Formula & Case & Theory & Remark & Result \\
\hline
α-cristobalite SiO2(101) with 4.9 single silanols per nm² & Ta atom (in Cl3H2NTa; bonded to N and 3 Cl, and to 2 O of the surface) of the adsorbed product of the step O-TaCl4* + NH3 → O-TaCl3(NH2)* + HCl (earlier: TaCl5 binds at O-H and loses Cl as HCl), coverage 0.61 per nm² & HSE06 ΔSCF on r2SCAN+rVV10 geometries & not checked against measurements; the product may have lower forms; less sure for a transition metal in a compound & tantalum 4f7/2 core-electron binding energy shift (ΔCEBE) from Ta bonded to 5 Cl in gaseous TaCl$_{5}$ -1.10 eV \\
clean c-TaN(100) with a distorted structure & surface Ta atom (bonded to 5 N, and to F of the adsorbate; 0.5 Å below the adsorbate-free surface's top heavy atom; one of 2 alike) beside reacted CF2 (split into C (on N and Ta) and 2 × F (on Ta)), coverage 0.65 per nm² & RPBE ΔSCF on r2SCAN+rVV10 geometries & its lab check passed, but had no case like this; the thin slab distorts; the surface is metastable, as it has a lower form; the slab is probably too thin, so it may be 0.4 eV off; other products may be lower & binding energy offset of the tantalum 4f7/2 photoemission peak from the substrate's own peak 0.25 eV \\